| Formula | Space group | Method | Remark | Bulk modulus B_0 [GPa] |
|---|---|---|---|---|
| AgCd2Sc | Fm-3m | HSE03 | - | 72 |
| MgIrSb | F-43m | PET-OMat-S (machine-learned potential) | - | 111 |
| LaZr2Ga2 | I4/mmm | DFT-PBEsol | - | 85 |
| C4Hf3Nb | Pmmm | DFT-r2SCAN | - | 270 |
| ordered Rb0.5Cs0.5ZnAs0.75P0.25 | Cm | DFT-PBEsol | - | 35 |
| Cu2GaGeLa | I4mm | DFT-PBEsol | - | 102 |
| BiGa2Ir4Nb4Sb | I-4 | HSEsol | - | 204 |
| MgO6P2 | P-31m | PET-OMAD-S (machine-learned potential) | - | 175 |
| SSe4TeZn6 | P3m1 | DFT-PBEsol | - | 63 |
| F6MgTi | Fm-3m | DFT (LDA) | - | 98 |
| AlAsIn5N5 | P3m1 | PET-OMAD-S (machine-learned potential) | - | 113 |
| ordered Cd0.2Zn0.8O | I4/mmm | DFT-PBEsol | - | 169 |
| Ca2AlNO2 | Cmc21 | DFT-PBEsol | - | 109 |
| Al3Ga2InP6 | P3m1 | PET-OMAD-S (machine-learned potential) | - | 78 |
| Pt7Zr | Fm-3m | MACE-MPA-0 (machine-learned potential) | - | 231 |
| MnZn2CoSe4 | P-42m | MACE-MPA-0 (machine-learned potential) | doubtful: it relaxed to a cell whose proportions differ from the given one's by over 8% | 24 |
| CaMg4Ge3 | P4/mmm | DFT-r2SCAN | - | 56 |
| CaHMgSb | P4/nmm | LDA+SOC | - | 46 |
| CNTaTi | P-6m2 | SevenNet-0 (machine-learned potential) | - | 249 |
| AgRu5W2 | Amm2 | PET-OMAD-S (machine-learned potential) | - | 289 |
| GaPdPt2 | P4/mmm | DFT-HSE06 | - | 205 |
| Be3Cd3SeTe5 | P3m1 | PET-MAD-S 1.6 (machine-learned potential) | - | 46 |
| NbRh2Zn | I4/mmm | PET-OMAD-S (machine-learned potential) | - | 214 |
| Cs2H9Ni3Rb | R-3m | DFT-PBEsol | - | 38 |